First-principles data

* WSiC2 (P-4m2): PET-OMAD-S (machine-learned potential) elastic tensor component C44 0.64 GPa, Poisson's ratio (Voigt–Reuss–Hill average) 0.451